According to r2SCAN with hybrid band edges, amorphous Be0.9Si0.1O1.1 on monolayer WS2 (remark: a learned potential made the glass; this method failed its lab check) has an electron barrier of 3.267 eV and a hole barrier of 3.126 eV.
At the r2SCAN with HSE06 band edges level, the Ge(110)/Mo<sub>2</sub>N interface (remark: this method failed its lab check) shows an electron barrier of 0.69 eV and a hole barrier of -0.04 eV.
At the r2SCAN+rVV10 with dielectric-dependent hybrid r2SCAN band edges level, the CuInTe<sub>2</sub>(110)/AgAlTe<sub>2</sub>(110) heterojunction (remark: not checked against measurements) shows a valence offset (film less substrate) of 0.64 eV and a conduction offset (film less substrate) of -0.87 eV.
At the r2SCAN+rVV10 with HSE06 band edges level, the Sr<sub>2</sub>Nb<sub>2</sub>O<sub>7</sub>(010)/ZnGa<sub>2</sub>Te<sub>4</sub>(100) heterojunction shows a valence offset (film less substrate) of -1.87 eV and a conduction offset (film less substrate) of 0.64 eV.
According to r2SCAN+rVV10 with HSE06 band edges, Fm-3m NdS(100) on P21/c La2SiO5(010) (remark: this method failed a lab check: a barrier's change between two metals on one substrate; 4f levels left out) has an electron barrier of 1.47 eV and a hole barrier of 4.77 eV.
According to HSE06 with spin–orbit coupling, the GaSb/Al<sub>0.25</sub>In<sub>0.75</sub>As heterojunction grown on InAs(001) has an electron barrier from the first layer into the second of -0.594 eV, a hole barrier from the first layer into the second of 0.657 eV, a calculated first layer's gap of 0.610 eV and a calculated second layer's gap of 0.674 eV.
At the r2SCAN with HSE06 band edges level, the AlP(001)/Ba interface (remark: this method failed a lab check: a barrier's change between two contacts on one III–V crystal; this method failed a lab check: a barrier's change between two nitrides or other such compounds on Si or Ge) shows an electron barrier of 0.66 eV and a hole barrier of 1.60 eV.
At the r2SCAN+rVV10 level, Cmcm CrB(010) on Pnma BaI2(100) (remark: this method failed a lab check: work of separation) shows a work of separation of 0.80 J/m².